First-principles data

According to r2SCAN, for the best-conducting or the mean polarisation, Ba2PdGa (R3m, no. 160) (remark: above a zero of ε1 at 0.79 eV that is too damped to count) has a first plasmon energy E_p (best-conducting or mean polarisation) of 6.09 eV.

According to r2SCAN, for the best-conducting or the mean polarisation, Mg3Pd (P63/mmc) has a first plasmon energy E_p (best-conducting or mean polarisation) of 12.32 eV.

According to r2SCAN, for the best-conducting or the mean polarisation, Ba2Tl3Sn (Cm, no. 8) (remark: above a zero of ε1 at 0.51 eV that is too damped to count) has a first plasmon energy E_p (best-conducting or mean polarisation) of 9.35 eV.

At the r2SCAN, for the best-conducting or the mean polarisation level, Sc4Pt3Al16 (P4/mmm, no. 123) (remark: above a zero of ε1 at 0.60 eV that is too damped to count) shows a first plasmon energy E_p (best-conducting or mean polarisation) of 16.16 eV.

According to r2SCAN+rVV10, for the best-conducting or the mean polarisation, Ho10Tl3Bi3 (P-62m, no. 189) (remark: above a zero of ε1 at 0.13 eV that is too damped to count) has a first plasmon energy E_p (best-conducting or mean polarisation) of 13.42 eV.

At the r2SCAN+rVV10, for the best-conducting or the mean polarisation level, CuNb2Te4 (Pm, no. 6) (remark: above a zero of ε1 at 1.51 eV that is too damped to count) shows a first plasmon energy E_p (best-conducting or mean polarisation) of 18.19 eV.

According to r2SCAN, for the best-conducting or the mean polarisation, Cu2Te3 (Pmma, no. 51) (wavelength: 633, thickness: 10) (remark: above a zero of ε1 at 1.58 eV that is too damped to count) has a first plasmon energy E_p (best-conducting or mean polarisation) of 16.35 eV.

According to r2SCAN, for the best-conducting or the mean polarisation, HfN (P63/mmc, no. 194) (remark: above a zero of ε1 at 0.40 eV that is too damped to count) has a first plasmon energy E_p (best-conducting or mean polarisation) of 3.31 eV.

According to r2SCAN+rVV10, for the best-conducting or the mean polarisation, Sc3Hf2Sb3 (P63/mcm, no. 193) (remark: above a zero of ε1 at 0.96 eV that is too damped to count) has a first plasmon energy E_p (best-conducting or mean polarisation) of 16.76 eV.

At the r2SCAN, for the best-conducting or the mean polarisation level, Nb3Mo2Ru (P-3m1, no. 164) (remark: above a zero of ε1 at 1.01 eV that is too damped to count) shows a first plasmon energy E_p (best-conducting or mean polarisation) of 10.83 eV.

According to r2SCAN, for the best-conducting or the mean polarisation, Hf3AlC (Cmcm, no. 63) (remark: above a zero of ε1 at 1.68 eV that is too damped to count) has a first plasmon energy E_p (best-conducting or mean polarisation) of 17.92 eV.

According to r2SCAN, for the best-conducting or the mean polarisation, Zr5N6 (C2/m, no. 12) has a first plasmon energy E_p (best-conducting or mean polarisation) of 1.95 eV.

At the r2SCAN, for the best-conducting or the mean polarisation level, CaCu2In (Fm-3m, no. 225) (remark: above a zero of ε1 at 3.91 eV that is too damped to count) shows a first plasmon energy E_p (best-conducting or mean polarisation) of 11.85 eV.

At the r2SCAN, for the best-conducting or the mean polarisation level, Sc2S (Pnma) (wavelength: 633, thickness: 10) (remark: above a zero of ε1 at 2.63 eV that is too damped to count) shows a first plasmon energy E_p (best-conducting or mean polarisation) of 17.53 eV.

At the r2SCAN, for the best-conducting or the mean polarisation level, Bi2IrO6 (P42/mnm) shows a first plasmon energy E_p (best-conducting or mean polarisation) of 1.91 eV.

At the r2SCAN, for the best-conducting or the mean polarisation level, Zr3SiC (Cmcm, no. 63) (remark: above a zero of ε1 at 1.30 eV that is too damped to count) shows a first plasmon energy E_p (best-conducting or mean polarisation) of 17.85 eV.

According to r2SCAN, for the best-conducting or the mean polarisation, Ca4Nb25O40 (P2/m, no. 10) (remark: above a zero of ε1 at 0.56 eV that is too damped to count) has a first plasmon energy E_p (best-conducting or mean polarisation) of 3.02 eV.

At the r2SCAN, for the best-conducting or the mean polarisation level, VWNi6 (Pmm2, no. 25) (wavelength: 633, thickness: 10) (remark: above a zero of ε1 at 0.63 eV that is too damped to count) shows a first plasmon energy E_p (best-conducting or mean polarisation) of 15.34 eV.

At the PBEsol, for the best-conducting or the mean polarisation level, La4SbTe2 (I-42d, no. 122) (wavelength: 633, thickness: 10) (remark: above a zero of ε1 at 0.11 eV that is too damped to count) shows a first plasmon energy E_p (best-conducting or mean polarisation) of 1.97 eV.

At the r2SCAN, for the best-conducting or the mean polarisation level, Sc11Ni4Al9 (Cmmm) (remark: above a zero of ε1 at 1.29 eV that is too damped to count) shows a first plasmon energy E_p (best-conducting or mean polarisation) of 14.51 eV.

At the r2SCAN+rVV10, for the best-conducting or the mean polarisation level, AgSn2Se3 (Immm, no. 71) (remark: above a zero of ε1 at 1.21 eV that is too damped to count) shows a first plasmon energy E_p (best-conducting or mean polarisation) of 15.91 eV.

At the r2SCAN, for the best-conducting or the mean polarisation level, Dy3Rh7Si4 (C2/m) (remark: above a zero of ε1 at 0.60 eV that is too damped to count) shows a first plasmon energy E_p (best-conducting or mean polarisation) of 18.14 eV.

According to r2SCAN, for the best-conducting or the mean polarisation, Fe2CoSn3 (Cmmm, no. 65) (remark: above a zero of ε1 at 3.47 eV that is too damped to count) has a first plasmon energy E_p (best-conducting or mean polarisation) of 15.58 eV.

At the r2SCAN, for the best-conducting or the mean polarisation level, SmFeCo (Imma, no. 74) (remark: above a zero of ε1 at 0.49 eV that is too damped to count) shows a first plasmon energy E_p (best-conducting or mean polarisation) of 14.18 eV.

At the r2SCAN, for the best-conducting or the mean polarisation level, Ni4SiB (Pnma) (remark: above a zero of ε1 at 1.44 eV that is too damped to count) shows a first plasmon energy E_p (best-conducting or mean polarisation) of 16.82 eV.

At the r2SCAN, for the best-conducting or the mean polarisation level, V4W3Al (Pmmm, no. 47) (remark: above a zero of ε1 at 2.73 eV that is too damped to count) shows a first plasmon energy E_p (best-conducting or mean polarisation) of 22.85 eV.

According to r2SCAN, for the best-conducting or the mean polarisation, KPtIn6 (P4/mmm, no. 123) has a first plasmon energy E_p (best-conducting or mean polarisation) of 11.08 eV.

At the r2SCAN, for the best-conducting or the mean polarisation level, Ta3WTe2S6 (Imm2, no. 44) (remark: above a zero of ε1 at 0.95 eV that is too damped to count) shows a first plasmon energy E_p (best-conducting or mean polarisation) of 21.35 eV.

According to r2SCAN, for the best-conducting or the mean polarisation, La4ZnTe3 (Cmmm) (remark: above a zero of ε1 at 0.75 eV that is too damped to count) has a first plasmon energy E_p (best-conducting or mean polarisation) of 10.60 eV.

According to r2SCAN, for the best-conducting or the mean polarisation, Pt2InGa (Pmmn, no. 59) (wavelength: 920, thickness: 10) (remark: above a zero of ε1 at 9.46 eV that is too damped to count) has a first plasmon energy E_p (best-conducting or mean polarisation) of 13.17 eV.

According to r2SCAN, for the best-conducting or the mean polarisation, Ti3SnO (Pm-3m) (remark: above a zero of ε1 at 0.70 eV that is too damped to count) has a first plasmon energy E_p (best-conducting or mean polarisation) of 8.56 eV.

According to r2SCAN, for the best-conducting or the mean polarisation, TaNiB (Cmcm) (remark: above a zero of ε1 at 1.01 eV that is too damped to count) has a first plasmon energy E_p (best-conducting or mean polarisation) of 21.32 eV.